DFT results

With DFT-r2SCAN, we obtain for In2ZrMg (space group I4/mmm, no. 139) an average volume per atom of 22.0 Å³/atom.
With DFT-r2SCAN, we obtain for Ru5W2SiB2 (space group P4/mbm, no. 127) an average volume per atom of 12.1 Å³/atom.